{"formula": "MoO2(acac)2 adsorbed on Mo(321) precovered with 5.4 Si per nm²", "case": "1.67 nm² cell, acac: acetylacetonate", "xc": "RPBE//rev-vdW-DF2", "remark": "the same calculation in rev-vdW-DF2 missed its lab check on clean surfaces", "ΔE_ads (negative for stable adsorption) [eV]": -1.24}
{"formula": "wurtzite AlN", "case": "O_i defect, net spin moment: 1 μB for charge -1, 0 μB for charge -2, metastable defect configuration for charge -1", "xc": "DD-r2SCAN", "remark": "one charge is never the lowest (negative U)", "(2-/1-) thermodynamic transition level above the valence band edge [eV]": 2.89, "(2-/1-) thermodynamic transition level below the conduction band edge [eV]": 3.75}
{"formula": "Ge(100)-(2×1) surface with one OH and one H per dimer (all OH on the same side of the dimer row)", "case": "etch step (*Ge)2(*GeH)Ge(OH) + H2O(g) + H2O(g) → (*Ge)(*GeH)Ge(OH)2 + *GeH + H2O(g) (H2O breaking the Ge-Ge back bond, with a second H2O as the proton's relay), at the Ge coordinated before reaction to one O (1.80 Å) and three Ge (2.44, 2.45, 2.52 Å), the 2.45 Å bond breaking, 1.28 nm² cell", "xc": "r2SCAN+rVV10", "remark": "not checked against measurements", "ΔE_ads of the co-adsorbed reactant pair (negative if favorable) [eV]": -1.45, "relative energy of the separated products (separated reactants = 0) [eV]": 0.14, "reaction energy ΔEr (free reactants to adsorbed products, desorption excluded) [eV]": -0.39, "energy required to desorb the volatile reaction product [eV]": 0.53}
{"formula": "Ti2N", "sg": "P42/mnm", "case": "potassium diffusing by the vacancy mechanism, Ti-substitutional, in a pair with V_Ti, rich limits at Δμi = 0 or zero vacancy formation energy, whichever is reached first, without other compounds", "xc": "optB86b-vdW on r2SCAN geometries", "remark": "the same calculation in r2SCAN missed its lab check; diffusion in real samples may be far faster", "Ti-rich activation energy for diffusion via equilibrium vacancies [eV]": 5.41, "N-rich activation energy for diffusion via equilibrium vacancies [eV]": 3.24}
{"formula": "decomposition of surface-bound AlHF to surface-bound AlF and hydrogen adatom on Pt(111)", "xc": "non-spin-polarized r2SCAN+rVV10//rev-vdW-DF2", "remark": "the same calculation in rev-vdW-DF2 missed its lab check; these minima needn't be the lowest", "forward activation energy from the local minimum immediately preceding the transition state [eV]": 0.074, "reverse activation barrier from the local minimum immediately after the transition state [eV]": 1.590}
{"formula": "HfZrO4", "sg": "Pc", "case": "Si_Hf-W_Hf associate, polar orthorhombic phase, Hf and Zr in alternate (001) planes, charge -1, spin 3/2, about C1 symmetry, nucleus: Hf with 7 O at 2.04 to 2.31 Å, 3.44 Å from the atom with the most spin", "xc": "DD-PBE0 on HSE06 geometries", "remark": "hardly checked against measurements for such a metal; the isotropic part lacks core polarization", "¹⁷⁷Hf Fermi contact hyperfine interaction [MHz]": 5.09, "¹⁷⁷Hf dipolar HFC A_dip (A∥ = A_iso + 2A_dip) [MHz]": 0.21}
{"formula": "wurtzite Al0.75Sc0.25N with O on 6.25% of the anion sites and compensating vacancies on 2.08% of the cation sites", "case": "(0001) film at -1% biaxial strain, one quasi-random Al35Sc12N45O3 cell, uniform polarization reversal through the layered hexagonal structure", "xc": "DFT-PBEsol", "spontaneous polarization Ps (half the switched charge along c) [μC cm⁻²]": 117.2}
{"formula": "Pt adatom on free-standing penta-PdSe2 monolayer", "xc": "r2SCAN+rVV10", "remark": "the same atoms are lower as another defect; such values missed their lab check", "(0/1+) thermodynamic transition level above the valence band edge [eV]": -0.10, "(0/1+) thermodynamic transition level below the conduction band edge [eV]": 1.71, "ε(+1/0) − E_vac [eV]": -5.71, "(1-/0) thermodynamic transition level above the valence band edge [eV]": 1.19, "(1-/0) thermodynamic transition level below the conduction band edge [eV]": 0.42, "ε(0/-1) − E_vac [eV]": -4.42}
{"formula": "aqueous cleavage of the Si-O bond of Si(OSiH3)2(O⁻)-OSiH3 (a cluster model of SiO2 in an alkali) by HF", "case": "associative pathway, 3 additional explicit waters, etchant concentration 1 mol/L", "xc": "ωB97M-V/C-PCM//B3LYP-D4", "remark": "this method missed its lab check", "Gibbs free energy of the reactant complex relative to the separated reactants at 25 °C [kJ mol⁻¹]": -41.5, "Gibbs free energy of the first transition state (Si-F bond formation) relative to the separated reactants at 25 °C [kJ mol⁻¹]": -23.8, "ΔG(separated reactants → intermediate adduct) at 25 °C [kJ mol⁻¹]": -41.8, "free energy of the second transition state (Si–O bond breaking) relative to the isolated reactants at 25 °C [kJ mol⁻¹]": 2.6, "Gibbs energy ΔG of the post-reactive complex relative to the reactants at infinite separation (25 °C) [kJ mol⁻¹]": -31.2}
{"formula": "amorphous phase of In-Ga-Zn-O with 3:2:1 cation stoichiometry", "case": "O atom (bonded to 2 In and 1 Ga; 3.74 Å from the defect) at an O vacancy holding one H (charge -1; as H on metal; the missing O was bonded to 3 In; nearest metals In at 1.9 Å, In at 2.0 Å, In at 2.4 Å, In at 3.0 Å and Ga at 3.5 Å)", "xc": "LAK on r2SCAN geometries", "remark": "such values missed their lab check; a learned potential made the glass; metals trap two of the electrons, and in HSE06 such forms are almost never as stable as charge +1; the sign means little, as η is near 1", "¹⁷O quadrupole coupling constant (C_Q) [MHz]": -5.07}
{"formula": "rutile TiO2", "case": "F_O-V_O associate, charge +3, atom: Ti with 4 O at 1.76 to 1.91 Å and 1 F at 2.07 Å, 2.1 Å from the defect", "xc": "DFT-r2SCAN", "QTAIM atomic charge of Ti in the ground state [e]": 2.27, "Δq_Bader(Ti) relative to the pristine bulk [e]": -0.07}
{"formula": "O vacancy in the interfacial region between an amorphous Al2O3 film and the ZnO(11-20) substrate", "case": "2.1 Å from interface 1 on the amorphous Al2O3 side, site bound to 3 Al, Fermi energy at the ZnO valence band edge, chemical potential from molecular O2", "xc": "DFT-HSE06", "remark": "one site in one model; not converged with the cell's size; a lower structure may be missing; not checked against measurements", "formation energy of the defect with charge q = +2 [eV]": -1.51}
{"formula": "amorphous phase of In-Ga-Zn-O with 2:1:3 cation stoichiometry", "case": "Zn atom (bonded to 4 O; to 5 O without the defect; 2.43 Å from the defect) at an O vacancy holding one H (charge -1; as H on metal; the missing O was bonded to 1 In and 3 Zn; nearest metals Zn at 2.0 Å, Zn at 2.2 Å, In at 2.2 Å, Zn at 2.4 Å and Zn at 3.2 Å)", "xc": "LAK on r2SCAN geometries", "remark": "such values missed their lab check; a learned potential made the glass; it may ionize in a larger cell; metals trap two of the electrons, and in HSE06 such forms are almost never as stable as charge +1", "nuclear quadrupole coupling constant C_Q of ⁶⁷Zn [MHz]": 45.3}
{"formula": "clean (100) surface of TiN", "case": "one impact of a neutral 50 eV Ar atom, incident at 55° from the normal, on a line that passes 1.00 Å from N at the top and 0.68 Å from Ti 0.2 Å below the top, slab at 0 K, depths below the host's highest atom, negative above it", "xc": "r2SCAN molecular dynamics", "remark": "one trajectory, not a mean", "E_kin of the projectile at 26 fs [eV]": 46.45, "E_kin of the projectile at 30.5 fs [eV]": 39.73, "E_kin of the projectile at 44.7 fs [eV]": 23.01, "E_kin of the projectile at 59.2 fs [eV]": 24.37, "E_kin of the projectile at 76.9 fs [eV]": 25.24, "E_kin of the projectile at 94.6 fs [eV]": 25.23}
{"formula": "the reaction SiHOCH3* → SiOCH3* + H* on Si-terminated ZrSi2(021) (axes c < a < b)", "xc": "harmonic transition-state theory on r2SCAN+rVV10//rev-vdW-DF2", "remark": "the same calculation in rev-vdW-DF2 missed its lab check on barriers; the barrier may be too low, as DFT didn't follow the whole path", "log10(kf/s⁻¹) at 200 °C": 11.8, "log10(kf/s⁻¹) at 300 °C": 12.2, "log10(kf/s⁻¹) at 400 °C": 12.5, "300 °C reverse rate constant per site at unit coverages, log10(k/s⁻¹)": 4.8}
{"formula": "bare AlSb(110)", "case": "reaction H2S(g) → SH* + H* (dissociative adsorption; SH goes to the Al atom and H to the Sb atom) at two bonded surface atoms (bare Al and bare Sb), 1.61 nm² simulation cell", "xc": "r2SCAN+rVV10", "d(S–Al) at the TS (bond formed) [Å]": 2.31, "d(H–Sb) at the TS (bond formed) [Å]": 1.97, "TS bond length of the S–H bond that is cleaved [Å]": 1.85, "lower bound on the imaginary mode frequency at the first-order saddle point [cm-1]": 583}
{"formula": "reaction RhCl(CO)2* + Al* → Rh(CO)2* + AlCl* on the Rh(111) surface", "xc": "harmonic transition-state theory on RPBE//rev-vdW-DF2", "remark": "a ligand is bound by another atom than usual; the saddle is only one stage's, and another may be higher; DFT didn't follow the whole path", "300 °C reverse rate constant per site at unit coverages, log10(k/s⁻¹)": 1.5}
{"formula": "rutile GeO2", "sg": "P42/mnm", "case": "W_Ge defect, charge +1, spin 1/2, about D2h symmetry, nucleus: Ge with 6 O at 1.87 to 1.94 Å, 3.47 Å from the atom with the most spin, mean of 4 alike", "xc": "DFT-HSE06", "germanium-73 quadrupole coupling constant (QCC) [MHz]": 18.6, "quadrupole asymmetry parameter": 0.74, "net unpaired spin inside the atomic Voronoi polyhedron [electrons]": 0.005, "PAW-sphere s spin population of the atom [electrons]": 0.003, "net p-electron spin within the atom's projector augmented-wave sphere [electrons]": 0.003, "atomic d spin population ρd (PAW sphere) [electrons]": 0.001}
{"formula": "cathodic half-reaction [Cu(H2PO2)(H2O)5]⁺ + e⁻ → [Cu(H2PO2)(H2O)2] + 3 H2O in aqueous medium", "case": "ligand, in any protonation state: hypophosphite", "xc": "r2SCAN-D4/SMD//B3LYP-D4 with no outer waters and a literature proton hydration energy", "remark": "the same calculation in ωB97M-V/SMD missed its lab check; the method's mean absolute error on like measurements is 0.26 V", "standard reduction potential on the SHE scale [V]": 0.20}
{"formula": "initially clean Cu(111) with 4.6 H atoms added per nm²", "case": "recoil ejection of CuH from the surface, CuH kicked as a unit along the outward surface normal, shared ligands included, bound by 9 Cu-Cu, 1 Cu-H and 2 H-Cu bonds, Cu 0.91 Å below the topmost atom, 0.66 nm² supercell, T = 0 K, one 5.276 eV recoil trajectory", "xc": "r2SCAN molecular dynamics", "upward displacement of the CuH after 136.3 fs [Å]": 3.51}
{"formula": "CH3CH(CH2)CH3* on Al/Cu-terminated θ-CuAl2(101)", "xc": "rev-vdW-DF2", "remark": "this method missed its lab check", "formation energy (reference species: CH4(g), H2(g)) [eV]": 2.03}
{"formula": "H-covered Si(001)-2×1, strained by −3.0% in its plane", "case": "neutral S atom on Si's site, 2.22 nm² cell", "xc": "r2SCAN+rVV10", "remark": "a carrier lies partly on the slab's underside; includes a rearrangement of the surface; the dopant has lost some of that site's bonds", "mean length of the S atom's bonds to the host (in the third atomic layer (between the dimer rows)) [Å]": 2.16, "mean length of the S atom's bonds to the host (in the fourth atomic layer (between the dimer rows)) [Å]": 2.17}
{"formula": "atomic Al adsorbed on Al-terminated Al3Ti(110) precovered with 17.1 Al per nm²", "case": "periodic surface cell of 1.4 square nanometres", "xc": "RPBE//rev-vdW-DF2", "remark": "the same calculation in rev-vdW-DF2 missed its lab check on clean surfaces; the surface itself rearranges; the layer rearranges into a higher form than its reference, and a lower one may exist", "ΔE_form vs. Al(s) [eV]": 0.62, "change in adsorbate binding energy from the clean surface (positive = weakened, negative = strengthened) [eV]": 0.59}
{"formula": "IrO2", "sg": "P42/mnm", "case": "Fe migration by the vacancy mechanism, on Ir's site, paired with a vacancy of Ir", "xc": "DFT-r2SCAN", "remark": "not checked against measurements", "solute–vacancy binding energy (positive = attractive) [eV]": 0.01}
{"formula": "β-Si3N4(0001) with 6.0 OH and 6.0 NH per nm²", "case": "C atom (bonded to 3 H and C; C-C 1.53 Å; one of 2 alike) of intact adsorbed AlEt3, coverage 0.67 per nm²", "xc": "r2SCAN+rVV10", "remark": "the surface is metastable, as it has a lower form", "d_C-H [Å]": 1.09, "height above the topmost non-hydrogen atom of the adsorbate-free surface [Å]": 3.7}
{"formula": "OH-terminated amorphous SiO2 (4.1 OH nm⁻²)", "case": "reaction O-H* + SiI4 → O-SiI3* + HI (first ligand exchange), computational cell spanning 1.45 nm^2", "xc": "r2SCAN+rVV10", "remark": "one patch of a glass that a learned potential made", "slab HOMO energy vs. vacuum before reaction [eV]": -8.14, "slab LUMO energy relative to vacuum before the reaction step [eV]": -1.94, "surface-normal dipole of the simulation cell at the TS minus that of the surface before reaction (positive outwards) [e Å]": -0.57}
{"formula": "Ru(0001)-(2×2) with 0.25 ML of O in hcp sites", "case": "C atom (bonded to O and 3 C; one of 4 alike) of intact adsorbed Hf(OtBu)4, surface coverage 0.57 nm⁻²", "xc": "r2SCAN ΔSCF on r2SCAN+rVV10 geometries", "remark": "not checked against measurements; a bond of the surface opens", "core-level C 1s binding-energy shift (relative to C bonded to O and 3 C in gaseous Hf(OtBu)4, after adding the adsorbate-free surface's work function) [eV]": -0.36, "initial-state part of the C 1s shift (relative to C bonded to O and 3 C in gaseous Hf(OtBu)4, after adding the adsorbate-free surface's work function) [eV]": 1.03, "final-state (screening) part of the C 1s shift (relative to C bonded to O and 3 C in gaseous Hf(OtBu)4, after adding the adsorbate-free surface's work function) [eV]": -1.39}
{"formula": "isolated slab with 4 metal-atom layers built from bulk P42/nmc ZrO2 in the (001) orientation", "case": "Miller indices referred to a 3.6 × 3.6 × 5.2 Å cell, 2 H2O adsorbed per 26 Å² surface cell on each side", "xc": "one-shot HSE06 on r2SCAN+rVV10 orbitals and geometries", "remark": "not checked against measurements; it may have no barrier to the lower form; sensitive to the arrangement of H; only metastable; the k-mesh can miss a band edge", "ionization energy averaged over both surfaces [eV]": 6.06, "electron affinity χ (two-surface average) [eV]": 0.49}
{"formula": "elementary step *CH3CCH → *CH2CCH + *H on tetragonal-phase MoSi2(110) with mixed Mo/Si termination", "xc": "harmonic transition-state theory on optB88-vdW//rev-vdW-DF2", "remark": "the same calculation in rev-vdW-DF2 missed its lab check on barriers", "log10(kf/s⁻¹) at 200 °C": 3.7, "log10(kf/s⁻¹) at 300 °C": 5.3, "log10(kf/s⁻¹) at 400 °C": 6.4, "300 °C reverse rate constant per site at unit coverages, log10(k/s⁻¹)": 9.0, "log10 of the reactive sticking probability at 300 °C": 0.0}
{"formula": "(CH3)2NNH2* → CH3N(CH2)NH2* + H* on Ir(111) at an hfac precoverage of 1.9 nm⁻²", "case": "1.61 nm² cell, hfac: hexafluoroacetylacetonate", "xc": "optB88-vdW//rev-vdW-DF2", "remark": "the same calculation in rev-vdW-DF2 missed its lab check on clean surfaces' barriers; the clean surface's cell may differ in width", "change in apparent activation energy relative to the clean surface, both measured from the gas phase [eV]": -0.37}
{"formula": "adsorbate-free GaAs(110)", "case": "reaction N2H4 → NHNH2* + H* (dissociative adsorption), 1.35 nm² simulation cell", "xc": "transition-state theory on ωB97M-V//r2SCAN+rVV10", "remark": "r2SCAN+rVV10 missed its lab check on barriers", "base-10 logarithm of the per-site rate (s⁻¹, per free site) of barrier crossing from the gas at 1 Torr and 400 °C": -3.5, "log10 of the rate constant in s⁻¹ from the adsorbed state at 100 °C": -13.5, "log10 of the rate constant in s⁻¹ from the adsorbed state at 200 °C": -8.2, "log10 of the rate constant in s⁻¹ from the adsorbed state at 300 °C": -4.7, "log10 of the rate constant in s⁻¹ from the adsorbed state at 400 °C": -2.2}
{"formula": "B4 ZnO", "case": "Ag_Zn-Si_Zn associate, charge +2, C1 symmetry, local vibrational mode: the 2nd highest of 4", "xc": "DFT-r2SCAN", "kinetic energy distribution (KED) fraction for the Si atom in the defect": 0.44, "fraction of the mode's kinetic energy on an O atom 1.67 Å from the defect's Si (larger fraction of 2 such atoms)": 0.35, "kinetic energy distribution (KED) fraction for the more weakly contributing of 2 O atoms located 1.67 Å from the defect Si": 0.17, "polar angle θ of the displacement relative to c (defect Si) [deg]": 79}